Compound; Symmetry; System; Functional; Remark; Result
Pb2(PO4)I; P21/c; Bi on Pb's site; the study of a defect in HSE06 (on r2SCAN's structures); -; "HSE06 defect acceptor level above the VBM 2.77 eV; HSE06 energy separation between the deepest defect level and the nearest band edge 1.00 eV; dopant donor level below the CBM (HSE06) 1.00 eV"
trigonal MoTeSe; P-3m1, trigonal; Se vacancy defect (VSe); the study of a defect in HSE06 (with r2SCAN+rVV10's lattice and size correction); -; "HSE06 defect acceptor level above the VBM 0.49 eV; energy distance from the anion vacancy's deepest charge transition level to the closer band edge with the HSE06 hybrid functional 0.47 eV"
Sc2Se3; Fddd; Sn on Sc's site; the study of a defect in HSE06 (with r2SCAN's lattice and size correction); -; "HSE06 defect acceptor level above the VBM 0.81 eV; HSE06 energy separation between the deepest defect level and the nearest band edge 0.68 eV; Sn donor level below the conduction band minimum (HSE06) 0.79 eV"
ZnMoN2; P63mc; N vacancy; the study of a defect in HSE06 (with r2SCAN's lattice and size correction); -; "HSE06 defect acceptor level above the VBM 0.26 eV; energy distance from the anion vacancy's deepest charge transition level to the closer band edge with the HSE06 hybrid functional 0.21 eV"
monoclinic CdGa2Se4; Pc, monoclinic; La replacing Cd (LaCd); the study of a defect in HSE06 (with r2SCAN+rVV10's lattice and size correction); -; HSE06 defect acceptor level above the VBM 2.42 eV
monoclinic Ba2TiO4; -; La replacing Ba (LaBa); the study of a defect in HSE06 (with r2SCAN's lattice and size correction); -; "HSE06 defect acceptor level above the VBM 5.49 eV; HSE06 energy separation between the deepest defect level and the nearest band edge 0.68 eV; dopant donor level below the CBM (HSE06) 0.68 eV"
cubic In3AlP4; P-43m, cubic; O replacing P (OP); the study of a defect in HSE06 (with r2SCAN's lattice and size correction); -; "HSE06 defect acceptor level above the VBM 1.24 eV; HSE06 energy separation between the deepest defect level and the nearest band edge 0.76 eV; O donor level below the conduction band minimum (HSE06) 0.76 eV"
rhombohedral Al2S3; R-3c, rhombohedral; Hf replacing Al (HfAl); the study of a defect in HSE06 (with r2SCAN's lattice and size correction); -; "HSE06 defect acceptor level above the VBM 3.32 eV; HSE06 energy separation between the deepest defect level and the nearest band edge 0.75 eV; Hf donor level below the conduction band minimum (HSE06) 0.75 eV"
As2O3; P21; Se on As's site; the study of a defect in HSE06 (with r2SCAN+rVV10's lattice and size correction); -; "HSE06 defect acceptor level above the VBM 2.19 eV; HSE06 energy separation between the deepest defect level and the nearest band edge 2.15 eV; dopant donor level below the CBM (HSE06) 2.15 eV"
2H-MoS2; P63/mmc, hexagonal; interstitial H (H_i); the study of a defect in HSE06 (with r2SCAN+rVV10's lattice and size correction); -; "HSE06 defect acceptor level above the VBM 1.31 eV; HSE06 energy separation between the deepest defect level and the nearest band edge 0.40 eV; Hi donor depth below the CBM, calculated with the HSE06 hybrid functional 0.40 eV; E_f(H_i⁺, EF = E_VBM) from HSE06 referenced to H2(g) 1.36 eV"
monoclinic Hf2SnO5; P21/c, monoclinic; Sc replacing Hf (ScHf); a hydrogen-like model (on r2SCAN+rVV10's band mass); a hydrogen-like estimate; "HSE06 defect acceptor level above the VBM 0.06 eV; HSE06 energy separation between the deepest defect level and the nearest band edge 0.06 eV"
hexagonal La3AgSnS7; P63, hexagonal; interstitial H (H_i); the study of a defect in HSE06 (on r2SCAN's structures); -; "HSE06 defect acceptor level above the VBM 1.80 eV; HSE06 energy separation between the deepest defect level and the nearest band edge 1.17 eV; Hi donor depth below the CBM, calculated with the HSE06 hybrid functional 1.17 eV"
tetragonal Ge2SeS3; P42/nmc, tetragonal; S vacancy defect (VS); the study of a defect in HSE06 (with r2SCAN+rVV10's lattice and size correction); -; "HSE06 defect acceptor level above the VBM 2.14 eV; ΔE between deepest V_S level and nearest band edge (HSE06) 0.09 eV"
tetragonal MgAl2GeN4; I-42m, tetragonal; N vacancy defect (VN); the study of a defect in HSE06 (with r2SCAN's lattice and size correction); -; "HSE06 defect acceptor level above the VBM 4.05 eV; energy distance from the anion vacancy's deepest charge transition level to the closer band edge with the HSE06 hybrid functional 1.12 eV; depth of the defect donor level from the conduction band edge (HSE06 hybrid functional) 1.12 eV"